Simulation summary

- Pb2Bi2Se5 (space group P-3m1): r2SCAN+rVV10 (remark: without LO-TO splitting) ω_max(Γ) 174 cm-1
- NiInF6 (space group P-1): r2SCAN+U (remark: without LO-TO splitting) ω_max(Γ) 596 cm-1
- C4H10N2O10Zn (space group C2/c): r2SCAN+rVV10 (remark: without LO-TO splitting) ω_max(Γ) 3371 cm-1
- NH4MnAs3S6 (space group R3): DFT (r2SCAN) (remark: without LO-TO splitting) ω_max(Γ) 3393 cm-1
- NH3 (space group P213): r2SCAN+rVV10 (remark: without LO-TO splitting) ω_max(Γ) 3505 cm-1
- BaLaAuSe2S (space group Cmcm): r2SCAN+rVV10 (remark: without LO-TO splitting) ω_max(Γ) 262 cm-1
- CaBeB2O5 (space group P21/c): DFT (r2SCAN) (remark: without LO-TO splitting) ω_max(Γ) 1440 cm-1
- YAlO3 (space group Cmcm): DFT (r2SCAN) (remark: has imaginary modes; without LO-TO splitting) ω_max(Γ) 953 cm-1
- BaLa2CoO5 (space group Immm): r2SCAN+U (remark: has imaginary modes; without LO-TO splitting) ω_max(Γ) 663 cm-1
- FeSi2 (space group P4/mmm): DFT (r2SCAN) (remark: without LO-TO splitting) ω_max(Γ) 557 cm-1
- Mg2ZnN2 (space group I4/mmm): DFT (r2SCAN) (remark: without LO-TO splitting) ω_max(Γ) 739 cm-1
- BaNb2O6 (space group P-31m): DFT (r2SCAN) (remark: has imaginary modes; without LO-TO splitting) ω_max(Γ) 750 cm-1